Simulation summary

KGaBr6 (P1) (-2% uniaxial strain along [001]) was studied in DFT-HSE06, where its calculated E$_g$^dir equals 3.449 eV.
Mg$_2$VO$_3$ (Immm) (uniaxially strained by -2% along [010]) was studied in PBEsol+SOC, where its max. atomic spin moment m$_s$ equals 2.316 μ_B and its largest orbital moment magnitude on any atom equals 0.030 μ_B.